Calculated properties

Crystal & Space group & System & lab value & Theory & Result \\
\hline
Co & Fm-3m & - & saturation moment per atom 1.7 μB (close-packed cubic) & RPBE & net moment 1.68 μB/atom \\
B-Ta2O5 (001) surface & - & 5.4 Å slab & - & optB86b-vdW & ionization energy 7.66 eV \\